Calculated properties

r2SCAN+rVV10 predicts that PtSn(211) surface [No. 221] has a γ_surf of 0.1 J/m^2. r2SCAN gives CsCu2Al3O6 [P21/m] a calculated band gap of 0.0 eV.